First-principles data

When the (010) surface of Li3AlGa2O6 (space group Cm) (9.2 Å film) is calculated with HSE12, the calculated smallest direct gap is 4.052 eV.
We ran r2SCAN+SOC on TlIO₄ (001) (space group No. 88) (12.6 Å slab) and found that its calculated smallest direct gap is 2.479 eV.
We ran r2SCAN on a (112̄0)-cut slab of Sr₂AsI (~9 Å thick, indexed on the ordered crystal's axes, outermost As replaced by N) and found that its calculated smallest direct gap is 1.385 eV.
When the (010) surface of Rb2SnZn2Te4 (space group C2/m) (4.4 Å film) is calculated with HISS+SOC, the calculated smallest direct gap is 2.226 eV.
When Pb₅SSe₃Te (space group No. 107) is calculated with rMS-RPBEl, the calculated smallest direct gap is 0.641 eV.
We ran sX-LDA on Sr₃As₂ (010) (space group No. 71) (6.0 Å slab) and found that its calculated smallest direct gap is 0.697 eV.
We ran HSE06 on HfGeN₂O (010) (space group No. 9) (6.2 Å slab) (remark: doubtful: the cells may differ in a second way, such as a distortion that only some of them made, so their differences needn't come from the stated change) and found that its calculated smallest direct gap is 3.158 eV.
We ran HSE06 on the (100) surface of Ga2AlSb3 (space group Cmc21) (6.5 Å film) and found that its calculated smallest direct gap is 1.603 eV.